Simulation summary

- C2H6 adsorbed on silanol-terminated α-cristobalite SiO2(101), 4.9 single (non-geminal) silanols per nm², coverage 0.61 per nm², intact: r2SCAN+rVV10 closest-contact distance between adsorbate H and surface O atoms not bonded to each other 2.71 Å, largest change in d(C–H) from the free to the adsorbed molecule 0.001 Å, largest C-C bond length change, adsorbed minus free molecule 0.000 Å
- SiMe3(OEt) adsorbed on bare α-MoO3(010), coverage 0.77 per nm², intact: r2SCAN+rVV10 (remark: the gap nearly closes, so it's sensitive to the cell and method; at best metastable, as a reacted form is lower in r2SCAN+rVV10) closest-contact distance between adsorbate H and surface O atoms not bonded to each other 2.63 Å
- B2H6 adsorbed on amorphous Al2O3 with 7.2 OH per nm², coverage 0.90 per nm², intact: r2SCAN+rVV10 (remark: one small patch, and a learned potential made the glass; the surface is metastable, as it has a lower form; at best metastable, as a reacted form is lower in r2SCAN+rVV10) closest-contact distance between adsorbate H and surface O atoms not bonded to each other 2.33 Å, largest change in d(B–H) from the free to the adsorbed molecule 0.020 Å